{"formula": "fluorinated wurtzite ZnO(10-10), with 11.9 F per nm²", "case": "surface Zn atom (bonded to 2 F and O, and to O of the adsorbate; 0.2 Å below the adsorbate-free surface's top heavy atom) beside intact adsorbed iPrOH, coverage 0.75 per nm²", "xc": "HSE06 ΔSCF on r2SCAN+rVV10 geometries", "remark": "its lab check passed, but had no case like this; the surface is metastable, as it has a lower form; its calibration, in a metal, may not carry over; a bond of the surface opens", "core-level Zn 2p3/2 binding energy (from the vacuum level of the adsorbate-free surface, calibrated to one measured line) [eV]": 1029.00}